AlGa2P3 (space group P3m1, no. 156), (0001) in-plane biaxial strain of +1% | PBEsol+D3(BJ) | theoretical electronic band gap: 1.39 eV